Calculated properties

We ran DFT (PBE) on Al2YLaO6 (space group I-42m, tetragonal) (-1% biaxial strain in the (001) plane) and found that its CBM effective mass is 0.66 mₑ.
We ran DFT (PBE) on a sheet of Pt3SSe5 and found that its CBM effective mass is 0.32 mₑ.
When Sc4AlGaN6 (space group P4/nmm) (+1.5% biaxial strain in the (100) plane, other dimensions held) is calculated with DFT (PBEsol) (remark: doubtful: the gap is so narrow that the bands may be inverted), the CBM effective mass is 0.22 mₑ.
When TiSiC2 (space group P3m1, trigonal) is calculated with DFT (PBE) (remark: doubtful), the CBM effective mass is 0.78 mₑ.
When Zn2GeSiN4 (space group Pc, monoclinic) is calculated with r2SCAN meta-GGA, the CBM effective mass is 0.27 mₑ.
We ran r2SCAN meta-GGA on GeSn3S5Se3 (space group Pm, monoclinic) (+1.6% biaxial strain in the (001) plane, other dimensions held) and found that its CBM effective mass is 0.51 mₑ.
When Cd3ZnTe2Se2 (space group Amm2) (-2.4% uniaxial strain along [001]) is calculated with r2SCAN meta-GGA, the CBM effective mass is 0.10 mₑ.
When Ga4Se3S (space group Cm, monoclinic) is calculated with r2SCAN+D3(BJ) (remark: doubtful), the CBM effective mass is 0.39 mₑ.
We ran DFT (PBEsol) on Zn2HgCdS4 (space group P3m1, trigonal) and found that its CBM effective mass is 0.09 mₑ.
We ran DFT-LDA on demicheleite-(I) (bismuth sulfoiodide) (space group Pnma, orthorhombic) and found that its CBM effective mass is 0.30 mₑ.
When ScInZn3O6 (space group R3m, rhombohedral) is calculated with DFT-LDA, the CBM effective mass is 0.23 mₑ.
We ran DFT (PBE) on TiZrZn2O6 (space group R3, rhombohedral) (remark: doubtful) and found that its CBM effective mass is 3.25 mₑ.